Calculated properties

- amorphous WO₃ surface (4.1 OH nm⁻²) representing the native oxide on W compared with the amorphous SiO₂ surface (4.1 OH nm⁻²), initial uptake of (ethylcyclopentadienyl)(pyrrolyl)ruthenium with no inhibitor, precursor gas at 10 Pa: transition-state theory on r2SCAN+rVV10 (no better than guessing on published processes) (remark: this method missed its lab check on sticking probabilities; first steps on ideal surfaces, not a film's selectivity; one patch of a glass that a learned potential made; the slab has a lower form; this approach missed its lab check on selectivity; uptake on SiO2 is rough) log₁₀ of the uptake selectivity ratio, oxidized W over SiO₂, at 250 °C 5.8, log₁₀ of the uptake selectivity ratio, oxidized W over SiO₂, at 350 °C 4.9